the Ga$_{3}$VNb$_{4}$(101) surface (I4/mcm, #140) (11.1 Å slab) was studied in HISS, where its computed bandgap energy equals 0.00 eV.